[revPBE] cubic AlAs, +1.6% uniaxial strain along [001]: E(ε) − E(0) = 1.413 meV atom⁻¹, tension-positive uniaxial stress = 1.207 GPa